Computed values

Task: estimate the rev-vdW-DF2//r2SCAN+rVV10 result for the surface obtained by adsorbing 1.7 HF per nm² on the bare (101) face of anatase TiO<sub>2</sub> (A = 1.16 nm² per surface cell).
Answer: shift of the vacuum level from the unmodified surface, relative to the potential deep in the slab 0.06 eV